## Br/Si(100)-(2×1) (two Br per dimer, one on each atom), one impact of a neutral 5 eV Cl atom, θ = 0°, impact point 0.1 Å from the uppermost Si atom, impact parameter 0.77 Å to an Br at +2.1 Å and 0.10 Å to an Si at 0 Å relative to the top, T_s = 0 K
r2SCAN molecular dynamics results
remark: not checked against measurements; one trajectory, not a mean
kinetic energy of the scattered Cl: 1.24 eV
retained energy fraction of reflected Cl: 24.7 %
angle of reflection θ_r of Cl relative to the normal: 86 deg
scattering angle θ of reflected chlorine (from the direction of incidence): 94 deg